Calculated properties

Zr10Al3Sb3 (Fmm2) / DFT-r2SCAN / enthalpy of formation -0.7 eV/atom
trigonal Ti6CO2 (P-31m), (21-31)-oriented surface / DFT-PBEsol / surface energy 2.2 J m-2
triclinic Fe9O10 (P-1), (10-3)-oriented surface / r2SCAN+U / E_ads(H2O) on a metal or metalloid ion -0.69 eV / E_ads(NH3) on a metal or metalloid ion -0.78 eV / cation-site adsorption energy of H2O relative to that of NH3 0.09 eV
tetragonal CdHgMg2Se4 (I-42m) / the study of doping limits (r2SCAN+rVV10, against HSE06's band edges) / n-type doping limit (E_CBM − EF) -0.17 eV / p-type doping limit above the VBM 0.22 eV
tetragonal ZnPd15Th4 (P4/mmm), H interstitial (H_i) / DFT-r2SCAN / binding energy for single-H insertion 0.05 eV / relaxation volume Ω_rel of an interstitial hydrogen atom 2.9 Å3 / H-induced change in net cell magnetic moment (one atom added) 0.00 Bohr magnetons
Cs2MgTe2 (Ibam) / DFT-HSE06 / calculated bandgap energy 3.1 eV
rhombohedral RhTi11B24 (R-3m), (01-12)-oriented surface / DFT-r2SCAN / surface energy 3.4 J m-2
tetragonal InZn2AgS4 (I-42m) / G₀W₀@r2SCAN (with r2SCAN's spin-orbit coupling added) / calculated spin-orbit-corrected G0W0 minimum direct gap 2.30 eV / calculated minimum direct gap minus fundamental gap from G0W0 with spin-orbit coupling 0.00 eV